Computed values

| Compound | Case | Theory | Remark | Result |
|---|---|---|---|---|
| hydroxylated (001) surface of monoclinic HfO2 with 7.6 bridging OH groups per nm² | O atom (bonded to H and C, and to Hf of the surface; donating an H bond to O) of intact adsorbed MeOH, coverage 0.95 per nm² | PBEsol ΔSCF on r²SCAN+rVV10 geometries | its lab check passed, but had no case like this | O 1s BE (vs. E_vac of the adsorbate-free surface, one-point calibration to experiment) 538.74 eV; O 1s binding energy shift relative to the substrate peak 3.34 eV |
| non-crystalline In-Zn oxide of metal composition In:Zn = 2:1 | O atom (neighbours In at 2.09 Å (which has 5 O), In at 2.15 Å (6 O), In at 2.18 Å (5 O), In at 2.31 Å (6 O); 2.48 Å from the defect) at an O vacancy (charge +2; the missing O was bonded to 4 In; nearest metals In at 2.1 Å, In at 2.3 Å, In at 2.5 Å, In at 2.6 Å and In at 3.3 Å), 1 eV broadening, energy scale calibrated to ZnO's measured peak | r²SCAN with half a core hole | not checked against measurements; a learned potential made the glass | oxygen K-edge photoabsorption cross section at peak 1 of 3 1.00 Mb; O K-edge XANES peak height (absolute cross section, 2nd of 3 peaks) 0.73 Mb; O K-edge XANES peak cross-section (peak 3 of 3) 1.02 Mb |
| surface reaction RhCl3(ads) + H(ads) → RhCl2(ads) + HCl(ads) on Rh(111) bearing 11.9 preadsorbed H per nm² | 1.01 nm² cell | optB88-vdW//rev-vdW-DF2 | the same calculation in rev-vdW-DF2 missed its lab check on clean surfaces' barriers; the barrier may be too high, as the path starts above the reactants' lowest state; the barrier may be too low, as DFT didn't follow the whole path; DFT didn't follow the whole path | transition-state energy relative to the separately adsorbed reactants 1.63 eV |
| W(CO)6 adsorbate on a hydroxylated In2O3(111) surface (bixbyite structure) with a bridging OH coverage of 3.4 per nm² | coverage 0.56 per nm², intact | r²SCAN+rVV10 | a bond of the surface opens | adsorbate net charge from Bader analysis -0.25 e; vacuum energy level shift on adsorption 1.07 eV |